rhombohedral SrNi₄O₈ (R3̄m) by r²SCAN+U with independent particles and r²SCAN+U's gap → high-frequency dielectric constant ε_∞ in the independent-particle approximation 7.38, α(589 nm) 19.95 per μm, maximum theoretical power conversion efficiency (PCE) of a solar absorber layer 30 nm thick 3.5 %
orthorhombic Ra₂Cu₃O₅ (Cmmm) by r²SCAN+U with independent particles and r²SCAN+U's gap → high-frequency dielectric constant ε_∞ in the independent-particle approximation 6.48, α(589 nm) 23.16 per μm, maximum theoretical power conversion efficiency (PCE) of a solar absorber layer 30 nm thick 13.8 %
CaVO2 (R-3m) by r²SCAN+U with independent particles and r²SCAN+U's gap → high-frequency dielectric constant ε_∞ in the independent-particle approximation 4.91, α(589 nm) 0.00 per μm, maximum theoretical power conversion efficiency (PCE) of a solar absorber layer 30 nm thick 2.57 %
monoclinic HfVO₄ (P2/c) by r²SCAN+U with independent particles and r²SCAN+U's gap → high-frequency dielectric constant ε_∞ in the independent-particle approximation 6.02, α(589 nm) 0.55 per μm, maximum theoretical power conversion efficiency (PCE) of a solar absorber layer 30 nm thick 1.78 %
ferropseudobrookite (FeTi₂O₅) by r²SCAN+U with independent particles and r²SCAN+U's gap → high-frequency dielectric constant ε_∞ in the independent-particle approximation 5.50, α(589 nm) 4.05 per μm, maximum theoretical power conversion efficiency (PCE) of a solar absorber layer 30 nm thick 5.1 %
HfZr2N4 (Cmcm) by r²SCAN with independent particles and HSE06's gap → high-frequency dielectric constant ε_∞ in the independent-particle approximation 9.91, maximum theoretical power conversion efficiency (PCE) of a solar absorber layer 500 nm thick 13.1 %, α(589 nm) 19.41 per μm
triclinic Fe₁₇O₁₈ (P1̄) by r²SCAN+U with independent particles and r²SCAN+U's gap → high-frequency dielectric constant ε_∞ in the independent-particle approximation 5.42, α(589 nm) 0.42 per μm, maximum theoretical power conversion efficiency (PCE) of a solar absorber layer 30 nm thick 5.3 %
Mn3WO6 (R-3) by r²SCAN+U with independent particles and r²SCAN+U's gap → high-frequency dielectric constant ε_∞ in the independent-particle approximation 5.45, α(589 nm) 1.30 per μm, maximum theoretical power conversion efficiency (PCE) of a solar absorber layer 30 nm thick 9.6 %